Simulation summary

Compound	Space group	Method	Enthalpy of formation [eV per atom]
lead hafnium zirconium oxide Pb3Hf2ZrO9	P3m1	MACE-MPA-0 (machine-learned potential)	-2.69